Computed values

skutterudite cobalt triphosphide / r2SCANh / bulk modulus 161 GPa; vs observed: bulk modulus 152 GPa (skutterudite)